compound & symmetry & functional & mixing energy relative to Ga2AlTe3 and In2AlTe3 in the C2/m structure [meV atom⁻¹] \\
\hline
InGaAlTe3 (indium gallium aluminum telluride) & Cm & HSE06+D3 & 7.861 \\